Task: estimate the r2SCAN result for a neutral Cu vacancy in CaCuF4 (I4/mcm) (24-atom cell) (remark: doubtful: the moment doesn't fit the electron count, so bands are partly filled on this k-mesh).
Answer: net spin moment of the cell 1.975 μB and largest spin moment on one atom 0.923 μB

Task: estimate the r2SCAN result for Cl substituting for O (site 3 of 3) in Ta2O5 (Pmmn) (10% Cl) (remark: doubtful: the moment doesn't fit the electron count, so bands are partly filled on this k-mesh).
Answer: net spin moment of the cell 0.621 μB and largest spin moment on one atom 0.241 μB

Task: estimate the PBE+D3(BJ) result for a neutral Hf vacancy (V_Hf) in HfZr2Se6 (P-3m1) (36-atom cell) (remark: doubtful: the moment doesn't fit the electron count, so bands are partly filled on this k-mesh).
Answer: net spin moment of the cell 1.748 μB and largest spin moment on one atom 0.180 μB

Task: estimate the PBE result for Cl at the O position (Cl_O) (site 3 of 8) in SnSiO4 (P2_1) (1 in 16) (remark: doubtful).
Answer: net spin moment of the cell 0.404 μB and largest spin moment on one atom 0.032 μB